Simulation summary

AlPtLi₂ (space group F4̄3m), (111) surface plane by r²SCAN -> surface energy per unit area 0.87 J/m^2
C14 Be₂V (space group P6₃/mmc), (202̄1) surface plane by r²SCAN -> surface energy per unit area 2.87 J/m^2
Mg₃Se₂S (space group Cmc2₁), (010) surface plane by r²SCAN -> surface energy per unit area 0.54 J/m^2
TiCa₆O₈ (space group Fm3̄m), (210) surface plane by r²SCAN -> surface energy per unit area 1.22 J/m^2
MgHgSe2 (space group I-42d), (110) surface by r²SCAN -> surface energy per unit area 0.35 J/m^2
PtLaGe₂ (space group Cmcm), (131) surface plane by r²SCAN -> surface energy per unit area 0.98 J/m^2
W₇Ti (space group P4/mmm), (312) surface plane by r²SCAN -> surface energy per unit area 3.66 J/m^2
W₄Ti (space group C2/m), (201) surface plane by r²SCAN -> surface energy per unit area 3.48 J/m^2
Ti₂La₂SiO₉ (space group C2/m), (201̄) surface plane by r²SCAN -> surface energy per unit area 1.23 J/m^2
MnCo (space group Pm-3m), (110) surface by r²SCAN -> surface energy per unit area 2.44 J/m^2
Al₂Nb₅C₃ (space group R3̄m), (011̄5) surface plane by r²SCAN -> surface energy per unit area 2.32 J/m^2
V₂Ti₃Ge₃ (space group P6₃/mcm), (101̄1) surface plane by r²SCAN -> surface energy per unit area 2.20 J/m^2